DFT results

Within r2SCAN+D3(BJ), Kr (krypton) in R$\bar{3}$m (at 8 GPa) is found to have an enthalpy relative to the fcc structure of -0.070 meV/atom.
Within r2SCAN+rVV10, Xe (xenon) in P6$_{3}$/mmc (at 4 GPa) is found to have an enthalpy relative to the fcc structure of -0.19 meV/atom.